DFT results

Task: estimate the HSE06-D3(BJ)//r2SCAN+rVV10 result for the etch step (*Si)2(*SiCl)SnCl + Cl2(g) → (*Si)(*SiCl)SnCl2 + *SiCl (Cl2 breaking the Sn-Si back bond; Sn in place of the reacting Si atom) on Cl-terminated Si(100)-(2×1) (one Cl per dimer atom) (computational cell spanning 1.18 nm² in the surface plane) (remark: not checked against measurements).
Answer: pre-reaction adsorption energy (negative = favorable) -0.20 eV and ΔE_rxn from isolated reactants to product -1.45 eV